DFT results

compound; symmetry; case; method; remark; result
dissociation of adsorbed IrCl(CO)3 into adsorbed Ir(CO)3 and Cl on Al/Ir-terminated IrAl(110) at a preadsorbed Ir coverage of 15.6 nm⁻²; -; slab cell with a surface area of 1.02 nm²; harmonic transition-state theory on RPBE//rev-vdW-DF2; "it may split as it lands; may be too fast, as any rise to the separated fragments isn't counted"; "lg(k_fwd/s⁻¹) at 200 °C 11.6; lg(k_fwd/s⁻¹) at 300 °C 11.8; lg(k_fwd/s⁻¹) at 400 °C 12.0"
single Hf atom adsorbed on clean ZrN(100); -; -; transition-state theory on RPBE with r2SCAN+rVV10's prefactor; "the same calculation in r2SCAN+rVV10 missed its lab check on barriers; the program warned about an electronic state"; "Γ_hop per path in the easiest direction at 25 °C 0.0010 s⁻¹; Γ_hop per path in the easiest direction at 100 °C 1.1 s⁻¹; Γ_hop per path in the easiest direction at 250 °C 3400 s⁻¹; Γ_hop per path in the easiest direction at 400 °C 290000 s⁻¹"
GaAs; -; (Zn_{Ga} + V_{As}) complex, M_tot = 0 μ_B at q = +2, M_tot = 1 μ_B at q = +1; DD-r2SCAN; one charge is never the lowest (negative U); "generalized coordinate change ΔQ, charge states +2/+1 5.57 amu^½ Å; maximum ionic displacement between the +2 and +1 charge states 0.58 angstrom"
near-interface carbon interstitial in SiO2/4H-SiC(1-100); -; a-SiO2, distance to interface 2 = 1.0 Å, q = +2: bonds to 1 C + 3 Si, q = -2: bonds to 1 C + 2 Si; HISS; "one site in one model; includes a wider rearrangement of the stack; the defect moves or rebonds away from this site; not converged with the cell's size; its depth differs with its charge; the same calculation in HSE06 missed its lab check"; "effective correlation energy U_eff at charge state +1 -0.14 eV; effective correlation energy U_eff at charge state -1 -0.17 eV"
gas-phase metathesis CpNi(C₃H₅) + BCl3 → CpNiCl + BCl2CH2CHCH2; -; -; PW6B95-D3(BJ)//ωB97X-D3(BJ); not checked against measurements; activation enthalpy at 298 K relative to the separated reactants on the triplet surface 65.3 kJ/mol
outward diffusion of H at the ferromagnetic Co(0001) surface; -; H_sub → H_ads between lowest-energy sites, starting depth ≤ 2.15 Å, weakest-bound of 5 adatoms per cell (10.5 nm⁻²), the rest coadsorbed; r2SCAN+rVV10 on rescaled rev-vdW-DF2 geometries; not checked against measurements; effective barrier for the overall process, ZPE not included 0.18 eV
SiH3Cl adsorbate on the NiSi(111) slab with mixed Ni–Si termination and a pre-existing adlayer of 1.7 CH2CHCH2 units per nm²; -; slab cell with a surface area of 1.16 nm²; rev-vdW-DF2; this method missed its lab check on clean surfaces; adsorption energy (negative values indicate binding) -0.51 eV
InGaZnO4; P2/m; (W_{In} + V_{Zn}) complex, cation-ordered model, 6-fold O-coordinated In site, mean neighbour distance 2.19 Å, spin moment 0 μB at charge +1 and 1 μB at charge 0; HISS + one-dimensional multiphonon theory with HSE06 coupling; "other routes probably dominate; such values missed their lab check badly, and real capture can be far faster"; direct nonradiative multiphonon electron capture cross section at T = 300 K, initial charge state +1 1.4e-14 cm²